Computed values

PBEsol gives Ag substituting for Pt in FePtNi6 (Fm-3m) (1 in 4) a cell parameter a of 7.103 Å, a mean distance between the dopant and its 12 nearest neighbours of 2.531 Å and a ΔV_atom/V_atom of 0.222 %.
PBEsol gives an Au_Ni center in alpha-nickel sulphide (8.33% Au-doped) a cell parameter a of 3.449 Å, a c of 5.133 Å, a mean distance between the dopant and its 8 nearest neighbours of 2.552 Å and a ΔV_atom/V_atom of 3.722 %.
r²SCAN+D3(BJ) predicts that a Bi_Se center (site 3 of 4) in trigonal W4S3Se4Te (P3m1) (1-in-12 replacement) has a cell parameter a of 3.274 Å, a c of 26.30 Å, a mean distance between the dopant and its 3 nearest neighbours of 2.875 Å and a ΔV_atom/V_atom of 1.376 %.
PBE predicts that a (001) surface slab of Co2GaAs (thickness t ≈ 9 Å (ordered-cell indices)) (remark: doubtful) has a cell parameter a of 4.623 Å, a cell length b of 4.638 Å, a mean nearest-neighbour (NN) spacing of 2.347 Å and a thickness t measured between outermost atomic centres of 7.970 Å.
PBEsol predicts that monoclinic In3PAsSb (C2) has a cell parameter a of 6.162 Å, a cell length b of 18.50 Å, a c of 4.357 Å, a ρ_calc of 5.409 g/cm^3, a mean nearest-neighbour (NN) spacing of 2.640 Å and an average distance from Sb to its 4 nearest neighbors of 2.777 Å.
PBEsol predicts that a Ni_Co center in hcp cobalt metal (P6_3/mmc) (1-in-36 replacement) has a cell parameter a of 2.456 Å, a c of 3.961 Å, a mean distance between the dopant and its 12 nearest neighbours of 2.447 Å and a ΔV_atom/V_atom of 0.059 %.
PBEsol predicts that tetragonal SnSSe (I4_1md) has a cell parameter a of 7.476 Å, a c of 10.59 Å, a ρ_calc of 5.158 g/cm^3, a mean nearest-neighbour (NN) spacing of 2.619 Å and a shortest interatomic distance of 2.584 Å.
PBEsol gives a B_C center in alpha-cristobalite-like carbon dioxide (P4_12_12) (25% B-doped) a cell parameter a of 4.132 Å, a c of 5.574 Å, a mean distance between the dopant and its 4 nearest neighbours of 1.462 Å and a ΔV_atom/V_atom of 5.018 %.
PBE predicts that a Zr_W center in D019 WCo3 (1-in-6 replacement) has a cell parameter a of 5.132 Å, a c of 4.124 Å, a mean distance between the dopant and its 12 nearest neighbours of 2.615 Å and a ΔV_atom/V_atom of 1.724 %.
PBE gives a Sr_Y center in tetragonal YB2C2 (P4/mbm) (1-in-8 replacement) a cell parameter a of 5.357 Å, a c of 3.634 Å, a mean distance between the dopant and its 16 nearest neighbours of 2.782 Å and a ΔV_atom/V_atom of 1.899 %.
PBE gives TiNb3C2N2 (P-6m2) a cell parameter a of 3.039 Å, a c of 10.73 Å, a ρ_calc of 7.327 g/cm^3, a mean nearest-neighbour (NN) spacing of 2.187 Å and a shortest interatomic distance of 2.164 Å.
PBEsol gives trigonal Ti2VCN2 (P3m1) a cell parameter a of 2.960 Å, a c of 7.231 Å, a ρ_calc of 5.649 g/cm^3, a mean nearest-neighbour (NN) spacing of 2.076 Å and a shortest interatomic distance of 2.053 Å.